Computed values

The (110) surface of CeCr4Al8 (space group I4/mmm) (ending in half a plane of Cr over 2 Al) was studied in r2SCAN meta-GGA, where its surface energy σ equals 1.7 J/m^2.

a rhombohedral ordered HgSe0.8S0.2(11-20) slab (space group R3m) (Hg5Se4S termination above Hg5Se4S) was studied in r2SCAN+rVV10, where its surface energy σ equals 0.3 J/m^2.

Within r2SCAN+U, a double perovskite Sr2NiWO6(001) slab (space group I4/m) (a half layer of Sr2O2 termination above NiWO4) is found to have a surface energy σ of 1.4 J/m^2.

Within r2SCAN meta-GGA, a monoclinic Ca2Sn3O8(110) slab (space group C2/m) (O termination above O and Ca) is found to have a surface energy σ of 1.2 J/m^2.

Within r2SCAN meta-GGA, the (20-1) surface of Fe3Si4 (space group C2/m) (ending in Si over Si and Fe) is found to have a surface energy σ of 1.5 J/m^2.

The (101) surface of In2IrO6 (space group P42/mnm) (ending in InO over O) was studied in r2SCAN meta-GGA, where its surface energy σ equals 1.3 J/m^2.

The (100) surface of SrGaH5 (space group Pnma) (ending in 3 H over Ga, 2 H, Sr, Sr, 2 H, Ga, H, 2 H and 3 H) was studied in r2SCAN meta-GGA, where its surface energy σ equals 0.2 J/m^2.

The (010) surface of Y2Ni2Au (space group Cmmm) (ending in half a plane of Au over Y) was studied in r2SCAN meta-GGA, where its surface energy σ equals 1.2 J/m^2.